Calculated properties

When ZnBiBa2O6 in #225 is calculated with r²SCAN, the real part of the relative permittivity at 633 nm is 1.9 and the imaginary dielectric function ε2(633 nm) is 1.6.
When Bi2CaO5 in #63 is calculated with r²SCAN, the real part of the relative permittivity at 633 nm is 2.3 and the imaginary dielectric function ε2(633 nm) is 0.35.
We ran r²SCAN on InTiAu2 in #225 and found that its real part of the relative permittivity at 633 nm is 9.8 and its imaginary dielectric function ε2(633 nm) is 21.
We ran r²SCAN on SnAuMg4 in #166 and found that its real part of the relative permittivity at 633 nm is -3.6 and its imaginary dielectric function ε2(633 nm) is 6.9.